Compound; Symmetry; System; Method; Remark; Result
SnGeN2; Ima2; +3% biaxial strain in the (010) plane; GGA-PBE; -; "reciprocal of the direction-averaged inverse hole effective mass 0.683 m_0; E(ε) − E(0) 16.88 meV/atom; average in-plane stress (σxx + σyy)/2 (tensile > 0) 6.164 GPa"
orthorhombic WO2F2; Pmc21; (100) in-plane biaxial strain of +1%; rev-vdW-DF2; doubtful; reciprocal of the direction-averaged inverse hole effective mass 1.832 m_0
trigonal Zn2CdMgO4; P3m1; (0001) in-plane biaxial strain of +1.5%; mBJ; -; reciprocal of the direction-averaged inverse hole effective mass 1.254 m_0
tetragonal TiZrBa2O6; P4/mmm; under uniaxial strain of +1% in the [001] direction; GLLB-SC; doubtful; reciprocal of the direction-averaged inverse hole effective mass 1.742 m_0
monoclinic B4P2AsSb; Cm; -; GGA-PBE; -; reciprocal of the direction-averaged inverse hole effective mass 0.262 m_0
NaScHf2O6; Pmm2; -; GGA-PBE; doubtful; reciprocal of the direction-averaged inverse hole effective mass 1.802 m_0
rhombohedral ordered In0.2Ga0.8P; R3m; at 0.5 GPa; GGA-PBE; -; reciprocal of the direction-averaged inverse hole effective mass 0.224 m_0
β-Si3N4; P63/m; -; GGA-PBE; -; reciprocal of the direction-averaged inverse hole effective mass 1.043 m_0
Pb2ZrHfO6; Fm-3m; -; GGA-PBE; doubtful; reciprocal of the direction-averaged inverse hole effective mass 1.660 m_0
cubic CeBaNaSbO6; F-43m; -; GGA-PBEsol; doubtful; reciprocal of the direction-averaged inverse hole effective mass 1.758 m_0
tetragonal NbYO4; I41md; -; MS2; -; reciprocal of the direction-averaged inverse hole effective mass 2.012 m_0
c-ZrO2; -; -; r²SCAN; -; reciprocal of the direction-averaged inverse hole effective mass 0.706 m_0